With DFT-r2SCAN, we obtain for Cu6GaNi [#139] a ΔEf of -0.08 eV atom⁻¹.
Calculations on C7H14Cl2N6OS2 [P-1] with r²SCAN+rVV10 shifted to the HSE06 gap yield a direct-transition absorption onset at α = 1 × 10⁴ cm⁻¹ of 4.06 eV, a calculated absorption onset energy minus bandgap of 0.09 eV, a direct-transition absorption onset at α = 10 × 10⁴ cm⁻¹ of 4.22 eV, a direct contribution to the absorption coefficient at 589 nm of 0.00 per μm and a theoretical maximum power conversion efficiency of a 0.5 μm thick solar cell from direct absorption of 0.0 %.
Calculations on V2MoGe [P42/mmc] with DFT-r2SCAN yield an average atomic basin volume of vanadium from Bader analysis of 11.4 Å^3, an average atomic basin volume of molybdenum from Bader analysis of 15.8 Å^3 and an average atomic basin volume of germanium from Bader analysis of 17.0 Å^3.
Calculations on La2Ru3Ga9 [Cmcm] with DFT-r2SCAN yield a ΔEf of -0.56 eV atom⁻¹.
With r²SCAN+rVV10 shifted to the HSE06 gap, we obtain for C4H6O2S2 [#2] a direct-transition absorption onset at α = 1 × 10⁴ cm⁻¹ of 3.78 eV, a calculated absorption onset energy minus bandgap of 0.10 eV, a direct-transition absorption onset at α = 10 × 10⁴ cm⁻¹ of 3.90 eV, a direct contribution to the absorption coefficient at 589 nm of 0.00 per μm and a theoretical maximum power conversion efficiency of a 0.5 μm thick solar cell from direct absorption of 0.3 %.
Calculations on Li4GaRuO6 [C2] with DFT-r2SCAN yield a cell volume per atom of 8.8 Å³ per atom.
Calculations on Ti3Ir2Zn2 [Cmmm] with DFT-r2SCAN yield a ⟨q_Bader⟩(Ti) of 1.38 e, a ⟨q_Bader⟩(Ir) of -1.62 e and a ⟨q_Bader⟩(Zn) of -0.45 e.
Calculations on CaV4O4(PO4)4 [P-1] with r²SCAN+U shifted to the HSE06 gap yield a RI (long-wavelength limit) of 2.33, an electronic contribution to the dielectric constant of 5.43, a 589 nm refractive index of 1.93, a long-wavelength refractive-index anisotropy of 0.641, a refractive-index anisotropy at 589 nm of 1.767 and a direct-transition absorption onset at α = 1 × 10⁴ cm⁻¹ of 1.67 eV.
With DFT-r2SCAN, we obtain for Au2Ca2Ga [#12] a DOS at EF with SOC of 0.55 per eV per atom.
Calculations on As4Ba2In2Mg [#12] with r²SCAN+rVV10 yield an average electron effective mass of 0.32 m_0.
With DFT-r2SCAN, we obtain for eta-Fe2OTi4 a rigidity modulus of 106 GPa, a modulus of elasticity of 261 GPa, a ν of 0.23, a ρ of 5.85 g/cm^3, a B of 159 GPa and an elastic anisotropy (universal index) of 0.02.
With DFT-r2SCAN, we obtain for CuLa4O10PtRa2 [#65] a cell volume per atom of 15.8 Å³ per atom.